| compound | symmetry | case | theory | remark | result |
|---|---|---|---|---|---|
| Al₁₆P₁₀SiAs₅ | Cc, No. 9 | far configuration | PBEsol | - | pair interaction energy (negative = attractive) -0.055 eV |
| modified-fluorite ruthenium oxide | - | Se-for-Ru substitution, 1 in every 8 substituted | PET-OMat-S (machine-learned potential) | - | substitutional energy 2.55 eV |
| cesium tetrabromogallate | Pnma, No. 62 | - | AM05 | - | computed minimum direct band gap 3.352 eV |
| Mo2CoB2 | Immm | (100) surface, 7.9 Å film | MACE-MPA-0 (machine-learned potential) | doubtful: the cells may differ in a second way, such as a distortion that only some of them made, so their differences needn't come from the stated change | surface formation energy 3.81 J m⁻² |
| CoPt | - | (001) slab, thickness ~7 Å, Pd replacing the outermost Pt atoms | r2SCAN | - | magnetic moment 1.10 μ_B/atom |
| V₈Mo₃ | C2/m, No. 12 | (110)-oriented surface, t_film = 7.9 Å | r2SCAN | - | electron work function 4.07 eV |
| AZTS | Pmc2₁, No. 26 | - | revM06 | - | computed bandgap energy 2.76 eV |
| Be₁₂Fe | I4/mmm, No. 139 | neutral Fe vacancy, Be-rich case, periodic cell with 52 atoms | PBEsol | - | formation energy 2.53 eV |
| Ti₂In | Cmcm, No. 63 | - | PBEsol | - | lowest zone-centre optic mode frequency (negative when imaginary) 28.45 cm^-1 |
| MgNi₄Ga₃ | R3̄m, No. 166 | (101̄0)-oriented surface, t_film = 5.9 Å | HISS | doubtful: it includes the strain energy of another functional's geometry | surface formation energy 1.73 J m⁻² |
| platinum disulphide | Pbca, No. 61 | freestanding sheet, 1 layer thick | SCAN+rVV10 | - | cleavage energy 0.32 J m⁻² |
| Y₈Ge₅Te | I4̄, No. 82 | - | r²SCAN+SOC | - | N(E) within ~0.4 eV of EF 0.665 states/eV per atom |
| VW₄Si₁₀ | Fmmm, No. 69 | (001)-oriented surface, t_film = 11.3 Å | rev-vdW-DF2 | - | electron work function 4.59 eV |
| CdHgTe₂ | P2₁/c, No. 14 | - | HSE06+D3(BJ) | - | computed minimum direct band gap 1.227 eV; hole eff. mass (directional harmonic avg.) 0.272 mₑ |
| Sc₂Pt₂Ga₃Al | Cm, No. 8 | (010)-oriented surface, t_film = 10.5 Å | PBEsol | - | surface formation energy 1.73 J m⁻² |
| Ta2AlO6 | P42/mnm | (001) surface, 4.5 Å film | r²SCAN+SOC | doubtful: a missing or small moment may come from starting with too little spin, or none | electron work function 4.30 eV |